DFT results

Formula, Space group, System, Functional, Result
Ge₃H, -, "2D slab, H → Cl in the outermost H layer", PBEsol, ionisation energy 5.9 eV
HfWN₂ (112̄0), "P6̄m2, hexagonal", 8.9 Å slab, SevenNet-l3i5 (machine-learned potential), E_surf 1.4 J m-2
ScTaGe₄ (110), "F222, orthorhombic", 8.9 Å slab, PBE, D(E) averaged from about 0.2 eV below to about 0.2 eV above EF 0.505 states/eV per atom
SiSn (112̄0), "P6₃mc, hexagonal", 6.3-Å-thick slab passivated with hydrogen, PBEsol, electron affinity (EA) 3.1 eV
Sr₂HfSnO₆ (100), "I4/m, tetragonal", 11.3 Å slab, HSE06, ionisation energy 7.1 eV
MgHgF₄, "Cmmm, orthorhombic", "neutral Hg-on-Mg antisite (HgMg), -0.8% biaxial strain in the (100) plane ({110} in the parent tetragonal cell), 24-atom supercell", PBE, "avg. 1NN radial relaxation around the defect (+ outward, − inward) 0.242 Å; largest host-atom relaxation distance 0.496 Å"
sanmartinite (zinc tungstate), -, "(001) slab, 10.0 Å slab", PBE, ionisation energy 7.7 eV
rutile vanadium dioxide, "P4₂/mnm, tetragonal", -, PBE, D(E) averaged from about 0.2 eV below to about 0.2 eV above EF 0.465 states/eV per atom; spin polarization ratio near the Fermi energy 97.70 %; largest local spin magnetic moment μ_spin 1.180 μB